Simulation summary

crystal; space group; system; functional; remark; result
ordered In0.5Al0.5Sb; Cm; uniaxial [001] strain of -1%; DFT-PBE; -; hole mass (harmonic mean over directions) 0.113 m_e
ordered In0.5Ga0.5P; P3m1; -; DFT-PBE; -; hole mass (harmonic mean over directions) 0.182 m_e
Ge4SSe2Te; Pm; (001) plane strained biaxially by -1%; DFT-PBEsol; -; hole mass (harmonic mean over directions) 0.258 m_e
HfZnO3; R32; -; DFT-PBEsol; -; hole mass (harmonic mean over directions) 1.657 m_e
CsKTe; F-43m; -; LDA+SOC; -; hole mass (harmonic mean over directions) 1.945 m_e
YGa2Al3N6; P3m1; -; PW91; -; hole mass (harmonic mean over directions) 1.041 m_e
Li5TaO5; C2/m; uniaxial [100] strain of +0.8%; rSCAN; doubtful; hole mass (harmonic mean over directions) 1.835 m_e
MgCdZn2O4; C2; C2 configuration; DFT-r2SCAN; -; "hole mass (harmonic mean over directions) 0.838 m_e; energy relative to the Amm2 order -14.13 meV/atom"